DFT results

CuPt-ordered As<sub>2</sub>GaIn; PBE (remark: without LO-TO splitting); highest phonon wavenumber at q = 0 (without LO–TO splitting) 235 1/cm